Computed values

formula  space group  system  functional  remark  ε$_{eng}$ at peak tensile stress [%]
BeO  P63mc  wurtzite structure, in tension along [10-10], other stresses relaxed  RPBE  not checked against measurements  12.5
CdTe  F$\bar{4}$3m  in tension along [211], other stresses relaxed  r2SCAN  not checked against measurements  19
Ru  P6$_{3}$/mmc  in tension along [2-1-13], other stresses relaxed  RPBE  not checked against measurements; in r2SCAN an instability sets in before the peak  11.1
SnO$_{2}$  P4$_{2}$/mnm  rutile-type structure, in tension along [100], other stresses relaxed  r2SCAN  not checked against measurements; in r2SCAN an instability sets in before the peak  27.5